First-principles data

formula & symmetry & functional & result \\
\hline
trigonal ScPd2AgAl2 & P-3m1 & r2SCAN meta-GGA & plasma frequency 5.65 eV; rms Fermi velocity 6.97 ×10⁵ m/s; resistivity times mean free path 11.1 ×10⁻¹⁶ Ω m²; lowest plasma frequency 4.78 eV; highest plasma frequency 6.04 eV; resistivity times mean free path along best axis 9.91 ×10⁻¹⁶ Ω m² \\
TiRuPdAl & P4mm & r2SCAN meta-GGA & reflectance (450 nm) 50 %; reflectance (550 nm) 47 %; reflectance (633 nm) 50 %; reflectance (650 nm) 50 % \\
tetragonal Ta2NbMo & P4/mmm & r2SCAN meta-GGA & bulk modulus 208 GPa \\
tetragonal Sc4In & I4/mmm & r2SCAN meta-GGA & formation energy -0.2 eV per atom \\
orthorhombic LaOF & Pnma & r2SCAN meta-GGA & electron density of states mass 10 m_e; effective density of conduction states at 300 K 8e+20 per cm³; distance to the next conduction band 0.00 eV; hole mass 3.7 m_e; hole density of states mass 14 m_e; effective density of valence states at 300 K 1.3e+21 per cm³ \\
rhombohedral La8Ge3AsTe4 & R-3m & r²SCAN+rVV10 & band centre from the Fermi level (filled shells, Te 5s) -11.63 eV; electrons per atom (filled shells, Te 5p) 4.5; band centre from the Fermi level (filled shells, Te 5p) -3.37 eV \\
rhombohedral Ni2MnSnO6 & R3 & r²SCAN+U & volume 10 Å³ per atom \\
orthorhombic Na3PaS4 & Cmmm & r2SCAN meta-GGA & bulk modulus 38 GPa \\